DFT results

compound & symmetry & theory & elastic stiffness coefficient c$_{44}$ [GPa] & Poisson's ratio (Hill) & polycrystalline P-wave velocity [km s⁻¹] & polycrystalline shear wave velocity [km s⁻¹] & Debye temperature from elastic constants [K] \\
\hline
Hg$_{3}$Pb$_{2}$Se$_{5}$ & R3m & SevenNet-0 (machine-learned potential) & 2.41 & 0.432 & 2.348 & 0.814 & 84.83 \\